| Compound | Case | Theory | Remark | Switching barrier [meV per formula unit] |
|---|---|---|---|---|
| polar Pca2₁ ZrO₂ containing Be on 3.12% of cation sites together with compensating O-site vacancies on 1.56% of O sites | stress-free, one quasi-random Zr31BeO63 cell, uniform polarization reversal through the tetragonal structure | HSE06 on r2SCAN+rVV10 geometries | not checked against measurements | 21.4 |